First-principles data

Q: What does SevenNet-0 (machine-learned potential) give for Al<sub>2</sub>CuCo(010) (space group Pmc2<sub>1</sub>) (d<sub>slab</sub> = 5.1 Å)?
A: The surface energy is 1.64 J/m^2.